{"formula": "CaFCl", "sg": "P4/nmm, #129", "case": "+1.5% biaxial strain parallel to (001)", "xc": "GGA-PBE", "remark": "doubtful", "hole effective mass mh* harmonically averaged over directions [m₀]": 1.645}
{"formula": "ordered Sc0.5Al0.5N", "sg": "P4/mmm, #123", "case": "-1.5% biaxial strain parallel to (100)", "xc": "r²SCAN", "hole effective mass mh* harmonically averaged over directions [m₀]": 0.321, "energy difference ΔE with respect to the unstrained lattice [meV per atom]": 8.243, "average in-plane stress (σxx + σyy)/2 (tensile > 0) [GPa]": -8.767}